At the r2SCAN meta-GGA level, the (100) face of PtAu3 intermetallic (No. 139) (8.2 Å film) shows a surface energy σ of 1.30 J/m².

At the HSE06 hybrid DFT level, magnesium lead manganese oxide (Mg2PbMnO6) (No. 146) shows a calculated band gap Eg of 2.74 eV.

At the DFT (PBEsol) level, the (110) surface of USb (Pm-3m) (15.6 Å film) shows a mean density of states in a window of roughly ±0.2 eV centred on EF of 2.688 states/eV per atom, a spin polarization ratio near the Fermi energy of 85.81 % and a highest spin moment of any atom of 2.461 μ_B.

At the BEEF-vdW level, the neutral Te_{i} defect in barium copper chromium telluride (BaCuCrTe3) (No. 11) (24-atom cell, from the pure elements) (remark: doubtful: it includes the strain energy of another functional's geometry) shows an E_f of 0.95 eV.

At the HISS level, indium selenide (In5Se6) (No. 12) shows a mean density of states in a window of roughly ±0.4 eV centred on EF of 0.179 states/eV per atom.

According to HSE06 hybrid DFT, the Zn_{In} defect in palladium indium antimonide (Pd6InSb) (No. 187) (1 in 6) has a mean density of states in a window of roughly ±0.4 eV centred on EF of 0.299 states/eV per atom.

According to DFT (PBEsol), the neutral Va_{Bi} defect (site 2 of 2) in Y5SbBi4 (No. 71) (30-atom cell, from the pure elements) has an E_f of 2.87 eV.

At the DFT (PBEsol) level, the Au_{Cd} defect in CdBeSi2As4 (No. 82) (1 in 4) shows a substitutional energy of 0.64 eV.

At the r2SCAN meta-GGA level, the (110) surface of TiRuRhZn (P4mm) (4.3 Å film) (remark: doubtful) shows a mean density of states in a window of roughly ±0.2 eV centred on EF of 1.166 states/eV per atom.

According to DFT (PBEsol), the (11-20) surface of Sc2C (P-3m1) (9.9 Å film) has a surface energy σ of 1.71 J/m².

According to DFT (PBEsol), lithium ruthenium oxide (LiRuO3) (No. 12) has a length of lattice vector a of 4.931 Å, a length of lattice vector b of 8.478 Å, a c-axis length of 4.971 Å and an angle between the a and c axes of the conventional cell of 104.1 °.

According to HSE06 hybrid DFT, Pd5Au2Cu intermetallic (No. 139) has a mean density of states in a window of roughly ±0.4 eV centred on EF of 0.558 states/eV per atom.